Calculated properties

According to PBEsol, TaWPt₆ in P-6m2 has a resistivity ρ at 300 K of 25 uOhm cm.